{"compound": "wurtzite AlN with Ca on 16.7% of the cation sites and Zr on 16.7% of the cation sites", "system": "(0001) film at +1% biaxial strain, one quasi-random Al32Ca8Zr8N48 cell", "method": "r2SCAN", "remark": "not checked against measurements", "open-circuit LA velocity along c, vL^D [km/s]": 7.99}
{"compound": "Ga and Y co-doped wurtzite AlN (16.7% and 16.7% of cation sites, respectively)", "system": "fully relaxed, single Al32Ga8Y8N48 SQS", "method": "PBEsol", "open-circuit LA velocity along c, vL^D [km/s]": 8.47}
{"compound": "Zn and Zr co-doped wurtzite GaN (16.7% and 16.7% of cation sites, respectively)", "system": "(0001)-oriented film at -2% biaxial strain, single Ga32Zn8Zr8N48 special quasirandom structure", "method": "r2SCAN", "remark": "not checked against measurements", "open-circuit LA velocity along c, vL^D [km/s]": 7.25}
{"compound": "wurtzite ZnO with Mg on 66.7% of the cation sites", "system": "(0001) film at -1% biaxial strain, one quasi-random Mg32Zn16O48 cell", "method": "r2SCAN", "remark": "not checked against measurements", "open-circuit LA velocity along c, vL^D [km/s]": 7.64}